First-principles data

c-Si, Ni_{Si} center, charge +1, spin 1/2, about C3v symmetry, nucleus: Si with 4 Si at 2.35 to 2.36 Å, 5.87 Å from the atom with the most spin, mean of 3 alike by DFT-HSE06 (remark: sensitive to the k-mesh; the isotropic part lacks core polarization) → principal ²⁹Si hyperfine value (smallest in size) -9.67 MHz, principal ²⁹Si hyperfine value (middle in size) -10.1 MHz, principal ²⁹Si hyperfine value (largest in size) -22.3 MHz